When O at a vacancy trap on the Si sublattice of Ni3Si in Pm-3m (nearest neighbors of O: 4 Ni) is calculated with RPBE on rescaled r2SCAN geometries (remark: not checked against measurements), the binding energy Eb between the vacancy and the O interstitial (zero-point vibrations omitted, positive if binding is favourable) is 1.28 eV and the vacancy trap binding energy for the oxygen interstitial (attraction positive, r2SCAN ZPVE included) is 1.32 eV.